DFT results

PBE+D3(BJ) gives rock-salt InP (space group Fm-3m) an average DOS within approximately ±0.2 eV of the Fermi level of 0.520 states/eV per atom, a ⟨vF⟩ of 7.333 10⁵ m/s, a G_Hill of 41.16 GPa, an E_VRH of 106.1 GPa and a ΔE relative to the ZB phase of 168.5 meV per atom. In the lab, InP (F-43m) shows a shear modulus of 33 GPa and a Young's modulus of 89 GPa.